Within DFT (r2SCAN), Sr2Pt8As [Amm2] is found to have an interband ε2 (0.5 eV) of 79, an interband ε2 (0.75 eV) of 53, an interband ε2 (1 eV) of 46, an interband ε2 (1.25 eV) of 33, an interband ε2 (1.5 eV) of 30 and an interband ε2 (2 eV) of 22.

BaGa2Te4 [Cccm] was studied in r2SCAN+rVV10, where its electron mass (along a) equals 0.25 m_e, its electron mass (along c) equals 0.26 m_e and its electron mass (along b) equals 0.26 m_e.

YPdPtSn [F-43m] was studied in DFT (r2SCAN), where its interband ε2 (3 eV) equals 6.4 and its interband ε2 (5 eV) equals 11.

CsAu(IO3)4 [C2] was studied in r2SCAN shifted to the HSE06 gap, where its refractive index at long wavelengths equals 2.00, its electronic permittivity equals 4.00, its refractive index at 589 nm equals 2.06, its birefringence at long wavelengths equals 0.208, its birefringence at 589 nm equals 0.239 and its Abbe number equals 20.

CsBa2ReO6 [R-3] was studied in DFT (r2SCAN), where its distance to the next valence band equals 0.11 eV.

La3PtBi [Pnma] was studied in r2SCAN+rVV10, where its mean Bader basin volume (La) equals 26.7 Å³, its mean Bader basin volume (Pt) equals 36.9 Å³ and its mean Bader basin volume (Bi) equals 44.0 Å³.

HfP2 [I4/mcm] was studied in DFT (r2SCAN), where its states at Fermi level with spin-orbit coupling equals 0.13 per eV per atom and its cohesive energy with spin-orbit coupling equals 5.28 eV/atom.

RbAgCrTe3 [P21/m] was studied in r2SCAN+rVV10, where its site moments (Cr) equals 3.11 μB.

Within DFT (r2SCAN), HgZn2TeO6 [C2/c] is found to have a nearest neighbours (Te–O) of 1.92 Å, a nearest neighbours (Zn–O) of 1.93 Å and a nearest neighbours (Hg–O) of 2.21 Å.

Cu2MnAlSe4 [I-4] was studied in DFT (r2SCAN), where its band centre from the Fermi level (filled shells, Se 4p) equals -3.35 eV.

RbZnVF6 [Imma] was studied in hybrid DFT (HSE06), where its computed least direct gap equals 3.72 eV.

Zn2Sn2As3P [C2] was studied in r2SCAN+rVV10, where its field gradient Vzz (P) equals -6.24 ×10²¹ V/m² and its field gradient's asymmetry (P) equals 0.71.